Computed values

According to rev-vdW-DF2, AlSiTe (space group #166) (+4.5% shear deformation between [1-100] and [0001]) has a lowest optical phonon at the zone centre (negative if imaginary) of 41.94 cm⁻¹, a mean lattice thermal conductivity at 300 K of 17.43 W/(m K), a lattice thermal conductivity across the c axis at 300 K of 24.64 W/(m K), a lattice thermal conductivity along the c axis at 300 K of 3.000 W/(m K) and a mean lattice thermal conductivity at 300 K with a single isotope of each element of 19.32 W/(m K).
According to HSE06, NiAlSb (space group #216) (remark: without LO-TO splitting) has a highest zone-center phonon frequency of 239 cm-1.
At the PET-OMat-S+D3(BJ) (machine-learned potential) level, GaSCl (space group #160) shows a volume of 24 Å³/atom.
According to r2SCAN, CsZn4BiAs2 (space group #123) (+1% [001] uniaxial strain) has a density of states within about 0.2 eV of the Fermi level of 0.074 states/eV per atom, an energy relative to the unstrained cell of 0.358 meV/atom and a uniaxial stress, positive in tension of 0.419 GPa.
According to r2SCAN, Ag2Ga2GeO6 (space group #12) has a mean electron effective mass of 0.40 m_e.
According to PBEsol, Mg2BC2 (space group #139) has a lowest optical phonon at the zone centre (negative if imaginary) of 221.7 cm⁻¹.
At the HSE06+D3 level, arsenic selenide (As2Se3) (space group #164) (ε_biax = +1.6% in the (0001) plane) shows a theoretical smallest direct gap of 0.968 eV, an energy relative to the unstrained cell of 4.704 meV/atom and a mean in-plane stress, positive in tension of 2.035 GPa. Experiment gives unstrained As2Se3 (phase not stated) a smallest direct gap of 2.0 eV (single crystal, 300 K, optical absorption).
According to SCAN, BaAgAuSiSe4 (space group C2) (remark: doubtful: it includes the strain energy of another functional's geometry) has a formation energy of -0.9 eV/atom.
According to r2SCAN+D3(BJ)-ATM, Mg4S5O3 (space group R3) has a static dielectric constant of 11.
At the LDA level, Zn2BiSbO6 (space group #148) (remark: doubtful) shows a hole mass (harmonic mean over directions) of 1.648 m_e.
According to TM, MgScIrPt (space group #99) has a density of states within about 0.2 eV of the Fermi level of 0.281 states/eV per atom, a Drude plasma energy (mean over directions) of 3.355 eV, a Drude plasma energy (in the basal plane) of 3.073 eV, a Drude plasma energy (along c) of 3.856 eV, a resistivity times mean free path, ρλ (mean over directions) of 26.88 10⁻¹⁶ Ω m² and a resistivity times mean free path, ρλ (in the basal plane) of 33.32 10⁻¹⁶ Ω m².
At the r2SCAN+rVV10 level, Cd5ZnSSe5 (space group R3) (-0.5% biaxial strain in the (0001) plane) shows a volume of 27 Å³/atom.